formula; space group; case; method; remark; result
wurtzite AlN; P63mc; Mg on Al's site next to Si on Al's site, charge +1, spin 1/2, about C1 symmetry, nucleus: Mg with 4 N at 1.98 to 2.24 Å, part of the defect, 2.24 Å from the atom with the most spin; PBEsol on HSE06 geometries; the isotropic part lacks core polarization; "A_iso(²⁵Mg) 3.72 MHz; ²⁵Mg axial hyperfine parameter b (A∥ = a + 2b) -1.14 MHz"
SiO2 (amorphous, surface OH: 4.1 nm⁻²); -; "band of the antisymmetric deformation of CH3 bonded to N (mixed with the antisymmetric deformation of CH3 bonded to C; scissor of CH2 bonded to C and N; 5 modes per cell) at the reacting site before the step O-H* + (O)2Hf(NEtMe)2* → (O)3Hf(NEtMe)* + HNEtMe (earlier: Hf(NEtMe)4 binds at O-H and loses NEtMe as HNEtMe, then the grafted group loses NEtMe as HNEtMe to another O-H), in-plane cell area of 1.5 nm²"; r2SCAN+rVV10; "such values missed their lab check in r2SCAN+rVV10; one small patch, and a learned potential made the glass"; "harmonic vibrational frequency (intensity-weighted average) 1485 cm^-1; harmonic wavenumber ν̃ of the deuterated analogue (D instead of H) 1066 cm^-1"
ruthenium; P63/mmc; decohesion at a (0001) layer of gallium atoms substituting for ruthenium, gallium sheet concentration 3.95/nm², equivalent to 1 in every 4 primitive planar cells, neutral supercell, split at an interlayer distance of 2.13 Å; RPBE on rescaled r2SCAN geometries; "not checked against measurements; may be of another magnetic state"; relaxed cleavage energy (sum over both faces) 4.07 J m⁻²
cubic gallium phosphide; -; N–vacancy complex (N_P–Va_P), charge 0, spin 1/2, about C1 symmetry, nucleus: P with 4 Ga at 2.35 to 2.38 Å, 6.16 Å from the atom with the most spin; r2SCAN on HSE06 geometries; "this charge is never the stable one; the isotropic part lacks core polarization"; "isotropic hfcc a(³¹P) 70.1 MHz; ³¹P anisotropic hyperfine coupling constant b (A∥ = a + 2b) 7.80 MHz"
bare Ir(111) surface; -; ordered monolayer of the thiol C11H24S (R-SH → RS* + ½ H2, R = undecyl); optB88-vdW on rev-vdW-DF2 geometries; this kind of calculation missed its lab check; optimal packing density among 3.93, 4.49 and 5.24 (lowest energy per molecule) 3.93 molecules/nm²
clean GaN(10-10) surface; -; "etch step *Ga + *NH2 + HBr(g) → *Ga-Br + NH3(g) (HBr turning NH2 into NH3; once the site has reacted with 2 HBr), simulation cell of 0.99 nm²"; RPBE//r2SCAN+rVV10; not checked against measurements; overall reaction energy (isolated reactants to isolated products) 0.36 eV
a shorted capacitor of polar (Pca21) ZrO2 (001) between Hf(0001) electrodes; -; 8 cation planes thick, hcp Hf strained to fit the film, abrupt single-domain model, polarization counted from cubic fluorite, planes counted from the interface that the polarization points away from; r2SCAN+rVV10; not checked against measurements; "out-of-plane polar displacement of cations relative to anions in cation layer 2 0.27 Å; out-of-plane polar displacement of cations relative to anions in cation layer 3 0.28 Å; out-of-plane polar displacement of cations relative to anions in cation layer 4 0.28 Å; out-of-plane polar displacement of cations relative to anions in cation layer 5 0.28 Å; out-of-plane polar displacement of cations relative to anions in cation layer 6 0.27 Å; out-of-plane polar displacement of cations relative to anions in cation layer 7 0.19 Å"
diffusion of the pair of substitutional Cl and a vacancy on Al sites along the Σ5 (310)[001] symmetric tilt grain boundary in CsCl-type NiAl; -; -; PBEsol; not checked against measurements; energy of the defect at the boundary minus that of the same defect in bulk NiAl -2.32 eV
Ge (Fd-3m) with V on 0.781% of the Ge sites (3.4×10²⁰ cm⁻³); -; periodic array of neutral dopants, at the undoped r2SCAN lattice, site symmetry -43m; r2SCAN; not checked against measurements; "average V nearest-neighbor distance 2.463 Å; displacement Δr of V relative to the host lattice site 0.00 Å; total magnetic moment per dopant 2.38 μ_B; average distance from the original host atom to its nearest neighbors before substitution 2.458 Å"
diamond cubic silicon; -; Bi–Ni complex (Bi_Si–Ni_i), spin magnetic moments of 0 and 1 μB in charge states +1 and 0, respectively; HSE06 + one-dimensional multiphonon theory; "the pair isn't bound at some charges; other routes probably dominate; such values missed their lab check badly, and real capture can be far faster"; "direct NMP electron capture cross section, 300 K, charge state +1 1.8e-14 cm²; direct NMP electron capture cross section, 150 K, charge state +1 2.2e-14 cm²; direct NMP electron capture cross section, 450 K, charge state +1 1.8e-14 cm²; electron capture coefficient Cn at 300 K by direct multiphonon capture, initial charge state +1 3.7e-07 cm³/s; Eσ for electron capture near 300 K, initial charge state q = +1 0.00 eV"
clean Mo(110) surface; -; "band of the bend of CH bonded to two C and Co (the 5th highest in wavenumber of 6 such; 2 modes per cell) at the reacting site after the step CoCp(CO)2 → Co(C5H5)(CO)* + CO*, in-plane cell area of 1.1 nm²"; PBEsol; "such values missed their lab check in r2SCAN+rVV10; the product may have lower forms"; harmonic vibrational frequency (intensity-weighted average) 882 cm^-1
oxygen vacancy near the interface between amorphous Al2O3 and ZnO(11-20); -; site in the amorphous Al2O3 film, 5.3 Å off interface 2, CN = 3 (Al); r2SCAN; "one site in one model; one charge is only metastable; the same calculation in HSE06 missed its lab check"; Et − Ev (+1/0), ZnO 1.69 eV
reaction RuCl* → Ru* + Cl* on Ru/Si-terminated CsCl-type RuSi(110) precovered with 14.4 Si per nm²; -; in-plane cell area 0.97 nm²; rev-vdW-DF2; "this method missed its lab check on clean surfaces' barriers; an adsorbed state may be short-lived; the surface itself rearranges"; energy barrier for the surface reaction from the adsorbed initial state 0.05 eV
magnesium oxide; Fm-3m; Pd interstitial migration, path: the lowest for long-range travel, charge 0; PBEsol; not checked against measurements; "Em 0.39 eV; ΔVm (> 0 if the migration barrier rises under compression) 0.4 Å^3; strain derivative of the migration barrier for biaxial strain in the (001) plane (tensile positive), minimum over orientations -36 meV/%; highest slope of migration energy vs. tensile biaxial strain in the (001) plane among hop orientations 56 meV/%; lowest (signed) strain coefficient of the migration energy among orientations, under uniaxial tension along [110] -29 meV/%; highest change in migration barrier per unit tensile strain over all orientations, uniaxial stress along [110] 46 meV/%"
initially bare amorphous InGaZnO4, then modified (added HF: 3.4 per nm²); -; recoil ejection of InF from the surface, kick along the outward normal to the group InF as a whole, which has 4 In-O bonds to the surface and whose In lies 1.92 Å below the highest atom, 1.16 nm² cell at 0 K; HSE06 on r2SCAN geometries; "not checked against measurements; a learned potential made the glass"; unrelaxed removal energy of neutral InF (all atoms fixed) 8.18 eV
hydroxylated wurtzite ZnO(0001), with 5.6 bridging OH per nm²; -; ordered monolayer of the silanetriol C10H7F17O3Si (O-H* + R-Si(OH)3 → O-Si(OH)2R* + H2O, R = 1H,1H,2H,2H-perfluorodecyl), 2-molecule cell, 2.22 molecules/nm²; rev-vdW-DF2; "this kind of calculation missed its lab check; the polar slab has an unscreened field; such tilts were far too large; the silanes aren't cross-linked; protons moved, so the layer isn't quite the equation's product; includes a rearrangement of the surface"; average chain tilt angle with respect to the surface normal 56 degrees
interstitial O in amorphous Ga-Zn oxide (Ga:Zn = 5:1); -; mean over sites; HISS; "a learned potential made the glass; not checked against measurements; it may sooner change its charge at most sites; a lower hop is often missed"; lowest single-hop barrier (charge 0, the O-O bond passes to another pair of O) 1.74 eV
substitution of Si by Cl at the coincidence interface formed by the Si-terminated (111) surface of NiSi2 and the Ta-terminated (0001) surface of WC-type TaN; -; substituting at the most open Si lattice site, areal density one solute per 0.88 nm², 7:12 cell matching, rotation angle 10.9°, TaN in-plane strains of -1% and -1%; r2SCAN; "not checked against measurements; an idealized interface, with no sites tried inside the TaN"; segregation energy relative to a substitutional site in bulk NiSi2 (negative = favorable segregation) -0.66 eV
zirconium diboride; P6/mmm; La diffusion by exchange with a vacancy, substitutional on the Zr site, paired with V_Zr; PBEsol on r2SCAN geometries; "the same calculation in r2SCAN missed its lab check; may not be converged with the cell's size"; diffusion activation energy at constant vacancy concentration 5.93 eV
amorphous phase of In-Ga-Zn-O with 5:1:3 cation stoichiometry; -; Zn atom (bonded to 5 O at 2.02 to 2.17 Å), non-defective cell, melt-quench realization 6; HSE06 on r2SCAN geometries; "such values missed their lab check; a learned potential made the glass"; ⁶⁷Zn quadrupolar coupling constant C_Q 15.2 MHz
gas-phase conversion of SiH(CH3)3 to SiH(CH3)2(SCH3) via protonolysis by CH3SH with release of CH4; -; -; PW6B95-D3(BJ)//ωB97X-D3(BJ); -; 298 K reaction enthalpy -66.2 kJ mol⁻¹
O vacancy near the interface of HfO2/SiO2 on Si(001) (model 2); -; 2.4 Å deep in a-SiO2 beyond interface no. 3 (second interface of SiO2 with HfO2), site bound to 2 Si; HSE06; "one site in one model; shallow levels aren't counted"; defect charge stable across the Si bandgap 0.00 e
Au at the Cu(111)/TaN(0001) coincidence interface with Ta-terminated WC-type TaN; -; one solute per 0.66 nm² of interface, lattice-matched at 4:3 surface cells with a 30° twist, mismatch strain of -0.6% and -0.6% taken up by TaN; r2SCAN; "this method missed its lab check; an idealized interface, with no sites tried inside the TaN; the host has moments that may be an artifact; the conductor would break within itself first"; "ΔW_sep per solute atom (Rice-Wang), solute on the Cu fracture surface, negative for embrittlement -0.60 eV; change in work of separation per unit area (solute on the Cu fracture surface) -0.14 J m⁻²"
aqueous cleavage of the Si-O bond of Si(OH)2F-OH by two HF; -; associative route in 1 M pre-associated etchant with 3 extra explicit solvent waters, an alternative to the lowest-lying route located; ωB97M-V/SMD//B3LYP-D4; this method missed its lab check; ΔG‡ at 25 °C (maximum rise in G from the reactants or any prior minimum) 46.1 kJ mol⁻¹
isolated Pt(ads) at step B (triangular microfacet) of Os(0001); -; -; transition-state theory on PBEsol with r2SCAN+rVV10's prefactor; the same calculation in r2SCAN+rVV10 missed its lab check on barriers; "step-edge diffusion hop rate per path along the lower side of the step at 25 °C 0.037 s⁻¹; step-edge diffusion hop rate per path along the lower side of the step at 100 °C 18 s⁻¹; step-edge diffusion hop rate per path along the lower side of the step at 250 °C 20000 s⁻¹; step-edge diffusion hop rate per path along the lower side of the step at 400 °C 980000 s⁻¹"
a-Al2O3 surface, F surface density 7.2 nm⁻²; -; ligand transfer F* + NbCl5 → Cl* + NbFCl4, which hands Cl to a top Al atom (originally bonded to 2 O and 2 F), surface area of 1.11 nm² per cell; r2SCAN+rVV10; "not checked against measurements; one patch of a glass that a learned potential made; the surface is metastable, as it has a lower form"; "adsorption energy E_ads prior to reaction, with negative values for exothermic adsorption -1.46 eV; overall reaction energy, separated reactants to separated products -0.01 eV; energy change from the separated reactants to the products as adsorbed, desorption not included -0.92 eV; E_des of the gaseous product 0.91 eV"
the gas-phase protolysis RuHF4 + H2 → RuH2F3 + HF; -; -; ωB97M-V on a saddle from the learned potential OrbMol-v2; "not checked against measurements; DFT didn't confirm this saddle"; transition-state electronic energy relative to the separated reactants (quartet path, step 2 of 2) 118.7 kJ/mol
amorphous phase of In-Ga-Zn-O with 3:1:1 cation stoichiometry; -; "Zn atom (bonded to 4 O; 2.25 Å from the defect) at an O vacancy with one H 3.4 Å away (charge -1; as H on metal; the missing O was bonded to 2 In, 1 Ga and 1 Zn; the metals nearest to the vacant site are In at 1.9 Å, In at 1.9 Å, In at 2.5 Å, Zn at 2.5 Å and Ga at 3.3 Å)"; r2SCAN; "such values missed their lab check; a learned potential made the glass; metals trap two of the electrons, and in HSE06 such forms are almost never as stable as charge +1"; "⁶⁷Zn quadrupolar coupling constant C_Q -18.1 MHz; quadrupolar asymmetry 0.78"
aqueous-phase [MoO(C6H4O2)(OH)(H2O)]; -; "distorted trigonal bipyramidal, doublet, ligand bound by 2 phenolic O; ligand, in any protonation state: catecholate"; B3LYP-D4/C-PCM with no outer waters; -; highest harmonic frequency 3783 cm^-1
amorphous In2O3; -; "In atom (bonded to 6 O; 3.12 Å from the defect) at an O vacancy (charge +2; the missing O was bonded to 3 In; nearest metals In at 2.2 Å, In at 2.3 Å, In at 2.4 Å, In at 3.1 Å and In at 3.2 Å)"; r2SCAN; "not checked against measurements; a learned potential made the glass; without the cell's charged background, about 0.2 eV higher per unit of positive charge; with the core hole its sign may differ"; "initial-state chemical shift of the In 1s binding energy from its mean in the defect-free film 0.01 eV; initial-state In 1s core-level shift (CLS) from the same atom's binding energy in the pristine structure -0.07 eV"
Ge–O bond cleavage in GeH(SiH3)2-OH (a cluster model of SiGe) by H2O2 in aqueous solution with the reagent's O–O bond left intact; -; 1 M etchant, +3 explicit H2O, direct reaction, no adduct formed; r2SCAN-D4/SMD//B3LYP-D4; "this method missed its lab check; the change with temperature is unreliable"; log10 of the Eyring rate constant per bond (s⁻¹) at 80 °C and 1 M etchant 1.3
bare Ge(100), with buckled dimers (p(2×2)); -; "C atom (bonded to H, 2 C and Hf; one of 5 alike) of intact adsorbed HfCp(NMe2)3, coverage 0.78 per nm²"; PBEsol ΔSCF on r2SCAN+rVV10 geometries; "not checked against measurements; partly dissociated, with a bond stretched by over 18%; less sure, as electrons probably drifted into a level that the hole pulls down"; C 1s XPS chemical shift vs. C bonded to H, 2 C and Hf in the free HfCp(NMe2)3 molecule 0.13 eV